DFT results

RhCl(CO)2 adsorbed on Si-terminated MnP-type RhSi(011) (axes b < a < c) precovered with 3.8 N(CH3)2 per nm², 1.58 nm² surface supercell by rev-vdW-DF2 → Rh-Cl bond length within the adsorbate 2.67 Å